DFT results

According to DD-r2SCANH, ordered Mg0.125Zn0.875O (#156) (-1.5% equibiaxial strain in (0001)) has a calculated lowest direct bandgap of 3.807 eV.

At the DFT (r2SCAN) level, Sn2PbSi (I-42d) shows a ΔEf of 0.16 eV per atom.

At the DFT-PBEsol level, Cu2ZnSnSe3Te (#8) (+2.4% equibiaxial strain in (001)) shows an average DOS within approximately ±0.2 eV of the Fermi level of 0.089 states/eV per atom, a total energy per atom referenced to zero strain of 5.441 meV/atom and an average of the two in-plane principal stresses (tension taken as positive) of 1.483 GPa.

According to LAK, RhNi4Al5 (P4/mmm) has an average DOS within approximately ±0.2 eV of the Fermi level of 0.398 states/eV per atom.